Simulation summary

Crystal; Space group; System; Method; Remark; Arrhenius activation energy at 300 °C of the net-transport (not tracer) diffusivity of whole formula units (along c) [eV]; Log10 of the net-transport (not tracer) diffusivity of whole formula units in cm²/s at 100 °C (along c); Log10 of the net-transport (not tracer) diffusivity of whole formula units in cm²/s at 300 °C (along c); Log10 of the net-transport (not tracer) diffusivity of whole formula units in cm²/s at 400 °C (along c)
ReAl6; Cmcm, orthorhombic; 0.2 at.% Al-rich; PBEsol + transition-state theory with r2SCAN vibrations; "the same calculation in r2SCAN missed its lab check on diffusion in compounds; a lower path may exist; may depend on the cell's size"; 3.82; -53.4; -35.3; -30.3